First-principles data

Ga$_{2}$SSe$_{2}$ in C2/m / AM05 / formation energy -0.5 eV per atom